Task: estimate the rev-vdW-DF2 result for MoCl4 adsorbed on Mo(110) precovered with 6.2 O per nm² (1.12 nm² cell) (remark: the layer rearranges into a higher form than its reference, and a lower one may exist; it may split as it lands).
Answer: sum of net atomic Bader charges over the adsorbate -1.34 e, work-function difference between the surface with and without the adsorbate 0.00 eV and top harmonic vibrational frequency of the adsorbed species 303 cm-1

Q: What does PBE0-D3(BJ)//ωB97X-D3(BJ) give for dissociative electron attachment to gas-phase NbS₂ yielding S⁻ and NbS (remark: not checked against measurements)?
A: The 0 K thermochemical threshold energy is 2.80 eV.

Q: What does HSE06 on r²SCAN geometries give for an In atom (bonded to 5 O; 3.46 Å from the defect) at interstitial H (charge +1; as a hydroxyl; nearest metals Ga at 2.4 Å, Zn at 2.5 Å, In at 2.7 Å, Ga at 2.8 Å and In at 3.1 Å) in InGaZnO₄ in the amorphous state (remark: such values missed their lab check, which had only other elements; a learned potential made the glass)?
A: The ¹¹⁵In C_Q is 302 MHz.

Task: estimate the HSE06-D3(BJ)//r²SCAN+rVV10 result for the reaction N-H* + Ti(NMe2)4 → N-Ti(NMe2)3* + HNMe2 (first ligand exchange) on NH₂/NH-terminated β-Si₃N₄(0001) (6.0 NH₂ nm⁻², 6.0 NH nm⁻²) (1.50 nm² cell) (remark: r2SCAN+rVV10 missed its lab check on barriers; includes a rearrangement after desorption).
Answer: effective energy barrier including the desorption step (largest climb from any state to any later state) 1.24 eV

Q: What does r²SCAN on r²SCAN+rVV10 geometries give for the reaction Si-O + HBr → Si-Br + H-O of one molecule with one Si-O bond in amorphous Si2N2O (at one 1.6 Å bond picked as typical, with the attacked Si bonded to 3 O and 1 N, and the leaving O to 2 Si at an angle of 145° to the bond) (remark: not checked against measurements; a learned potential made the glass; other bonds change too)?
A: The energy of the molecular precursor state relative to the gas-phase molecule plus the empty glass is 3.30 eV.

Q: What does LDA give for Y-substituted polar orthorhombic Hf₀.₅Zr₀.₅O₂ with Y on 6.25% of cation sites, having compensating vacancies on 1.56% and uncompensated vacancies on 3.12% of its O sites (stress-free, one quasi-random Hf15Zr15Y2O61 cell, uniform polarization reversal through the tetragonal structure) (remark: not checked against measurements)?
A: The barrier height for polarization switching is 40.2 meV per formula unit, the energy difference between the reversed and initial states at fixed dopant positions is 19.7 meV per formula unit and the half the switched polarization along c is 50.8 μC cm⁻².

Q: What does DD-r²SCAN give for the Cuᵢ defect in m-hafnium(IV) oxide (net spin 0 μB at charge +1 and 1 μB at charge 0) (remark: one charge is never the lowest (negative U); the host also self-traps holes; such values missed their lab check)?
A: The E_em for hole capture at q = 0 (vertical, if radiative) is 4.20 eV.

Task: estimate the r²SCAN+rVV10 result for a bilayer of α-In2Se3 (fourfold side up) on α-In2Se3 (fourfold side down) in AbBcA BcAaB stacking (sites lettered from the bottom, anions in capitals) (remark: not checked against measurements).
Answer: valence band maximum at 0.30 of the way from Γ to M relative to the upper vacuum level -5.300 eV, VBM weight on layer 1 from the bottom 50 %, VBM weight on layer 2 from the bottom 50 %, conduction band edge at Γ with respect to the vacuum level above the slab -4.278 eV, projected weight of the lowest-energy conduction band state on layer 1 from the bottom 50 % and projected weight of the lowest-energy conduction band state on layer 2 from the bottom 50 %

Q: What does transition-state theory on r²SCAN+rVV10 give for the reaction O-H* + Hf(MeCp)2Me(OMe) → O-Hf(MeCp)2(OMe)* + CH4 (Hf(MeCp)2Me(OMe) = methoxo(methyl)bis(methylcyclopentadienyl)hafnium) at a full inhibitor layer of trimethoxy(propyl)silane (bound by Si(nPr)(OMe)3 + H* → SiC5H13O2* + CH4O; 2.8 per nm²), less one molecule per cell, on amorphous SiO₂ surface bearing 4.1 OH groups per nm² (1.45 nm² cell, gas at 10 Pa) (remark: not checked against measurements; a spectator ligand has slipped on or left its metal; an unconfirmed saddle; one patch of a glass that a learned potential made; the separated products may be too high; the slab has a lower form; with estimated vibrations)?
A: The log10 of the net turnover frequency in s⁻¹ at 150 °C, neglecting competing reactions is -5.7, the log10 of the net turnover frequency in s⁻¹ at 250 °C, neglecting competing reactions is -5.2 and the log10 of the net turnover frequency in s⁻¹ at 350 °C, neglecting competing reactions is -4.8.

Q: What does PBE0-D3(BJ)/SMD//B3LYP-D4 give for Si-N bond scission by aqueous HF in Si(NHSiH₃)₂(OH)-NHSiH₃ (a model cluster for Si3N4) (3 further explicit waters, etchant at 1 mol/L, associative path) (remark: this method missed its lab check)?
A: The ΔG of the reactant complex vs. separated reactants (25 °C) is 25.1 kJ mol⁻¹, the first transition-state free energy referenced to the reactants at infinite separation (silicon–fluorine bond formation, 25 °C) is 53.4 kJ mol⁻¹, the ΔG(INT1, adduct) at 25 °C relative to separated reactants is 0.7 kJ mol⁻¹, the ΔG of the second intermediate vs. separated reactants (adduct, 25 °C) is 4.1 kJ mol⁻¹, the free energy of the second transition state (Si–N bond breaking) relative to the isolated reactants at 25 °C is 11.3 kJ mol⁻¹ and the Gibbs free energy of the product complex relative to the separated reactants at 25 °C is -23.5 kJ mol⁻¹.

Task: estimate the r2SCAN result for the Ta(Hf) defect in ordered Hf₀.₅Zr₀.₅O₂ in #7 (polar orthorhombic phase, Hf and Zr in alternate (001) planes, charge +1) (remark: such values missed their lab check).
Answer: O 1s binding energy shift relative to defect-free bulk in the initial-state approximation (single atom 1.9 Å from the defect centre) 0.70 eV, mean O 1s BE shift vs. defect-free bulk in the initial-state approximation (2 atoms 2.0 Å from the defect centre, lower-valued of 2 groups at this distance) 0.43 eV, initial-state O 1s core-level binding energy shift relative to the pristine crystal for an atom 2.0 Å from the defect center (higher value of 2 inequivalent site types at that distance) 0.51 eV, O 1s binding energy shift relative to defect-free bulk in the initial-state approximation (single atom 2.1 Å from the defect centre) 0.44 eV, initial-state O 1s core-level binding-energy shift relative to the perfect crystal, averaged over 2 atoms 2.2 Å from the defect center 0.29 eV and O 1s binding energy shift relative to defect-free bulk in the initial-state approximation (single atom 3.3 Å from the defect centre) 0.12 eV

Q: What does PBEsol on r²SCAN geometries give for interstitial Zn in a-SiCN:H with 39 at.% H (charge +2, Fermi level at mid-gap, mean over cells' lowest sites) (remark: not checked against measurements; the glass is a bond-switching model; the glass settled further in some cells)?
A: The solution energy referenced to bulk Zn is 2.94 eV and the solution energy relative to a free zinc atom is 1.36 eV.

Q: What does PBEsol ΔSCF on r²SCAN+rVV10 geometries give for a C atom (in C2H5O; bonded to 3 H and C) of reacted Si(OEt)4 (split into C6H15O3Si (on Ir and O) and C2H5O (on Ir)) on (2×2)-O_fcc/Ir(111) at θ_O = 0.25 (coverage 0.98 per nm²) (remark: its lab check passed, but had no case like this; other products may be lower)?
A: The C 1s core-level binding energy relative to E_F (calibrated against one experimental peak) is 283.61 eV.

Task: estimate the rev-vdW-DF2 result for the reaction COH* → CO* + H* on W(110) (remark: not checked against measurements).
Answer: reaction energy with each species adsorbed separately -0.69 eV

Task: estimate the RPBE//rev-vdW-DF2 result for the reaction SiF2(CH3)2* → SiF(CH3)2* + F* on Ru(0001) (remark: DFT didn't follow the whole path).
Answer: E_a,app (from the gas-phase reactant) 1.53 eV

Task: estimate the r²SCAN+rVV10 result for single lithium adatom on a suspended pristine graphene membrane (where it lands) (remark: this method missed its lab check).
Answer: vertical distance from the sheet midplane 1.72 Å

Task: estimate the LC-ωPBE result for a Si dangling bond back-bonded to three Si atoms near the HfO₂/Si(001) interface (0.6 Å into the Si from interface 1, the upper (001) face of Si against HfO2, total charge 0, reaction: Si• + H2O → Si-OH + H) (remark: one path at one site in one model; the released atom ends up bonded, not free; an end point may not be fully relaxed; not checked against measurements).
Answer: energy of reaction (final minus initial state) 0.42 eV

Q: What does r²SCAN+rVV10//rev-vdW-DF2 give for Cu(111) with adsorbed OCHNCHC(O)O (remark: the same calculation in rev-vdW-DF2 missed its lab check)?
A: The formation energy referenced to gas-phase H₂O, CH₄, NH₃ and H₂ is 5.84 eV.

Task: estimate the r²SCAN+rVV10//rev-vdW-DF2 result for Ni(111) with adsorbed CH₃NCH (remark: the same calculation in rev-vdW-DF2 missed its lab check).
Answer: formation energy E_f with respect to gaseous CH₄, NH₃ and H₂ 2.12 eV

Q: What does scalar-relativistic r²SCAN give for an isolated Mg⁰–Cl⁰ atom pair (lowest electronic state found, the interaction energy over the bare nuclei's repulsion) (remark: not checked against measurements)?
A: The screening function Φ(R = 0.4 Å) is 0.136, the screening function Φ(R = 0.45 Å) is 0.116, the screening function Φ(R = 0.5 Å) is 0.0950, the screening function Φ(R = 0.6 Å) is 0.0643, the screening function Φ(R = 0.7 Å) is 0.0451 and the screening function Φ(R = 0.8 Å) is 0.0329.

Task: estimate the HSE06 result for a C DB (C3≡C•, central C on a top-layer Si site) near the SiO₂/4H-SiC interface (polar faces, model 4) (1.1 Å into the 4H-SiC from interface 1, the Si face, (0001), of 4H-SiC against SiO2) (remark: one site in one model; this method failed its lab check).
Answer: position of the +1/0 charge transition level relative to the valence-band maximum of 4H-SiC 1.48 eV

Task: estimate the r²SCAN+rVV10//rev-vdW-DF2 result for the reaction 13/6 MoSi2(s) + Mo((CH3)3CN)2(N(CH3)2)2(g) → Si3N4(s) + 19/6 MoC(s) + 4/3 SiC(s) + 15/2 CH4(g) (remark: this method missed its lab check, putting depositions too far uphill).
Answer: electronic energy of reaction -10.97 eV, reaction free energy at 200 °C with each gas at 1 bar -15.16 eV, reaction free energy at 300 °C with each gas at 1 bar -15.88 eV and reaction free energy at 400 °C with each gas at 1 bar -16.59 eV

Task: estimate the ωB97M-V//ωB97X-D3(BJ) result for the gas-phase dissociation ReS2⁺ → ReS + S⁺ (remark: not checked against measurements; a ground state's spin is unsure).
Answer: ΔE_diss(0 K) 6.90 eV

Q: What does HSE06 on r²SCAN geometries give for an O atom (bonded to 2 In and 2 Zn; 3.56 Å from the defect) at an O vacancy holding two H (charge +2; as one H on metal and a hydroxyl; the missing O was bonded to 2 In and 1 Zn; nearest metals In at 2.0 Å, In at 2.1 Å, Zn at 2.3 Å, In at 3.2 Å and Zn at 3.3 Å) in amorphous mixed oxide of indium, gallium and zinc in the atomic proportions 5:1:3 (remark: such values missed their lab check; a learned potential made the glass)?
A: The ¹⁷O QCC (C_Q) is -2.44 MHz.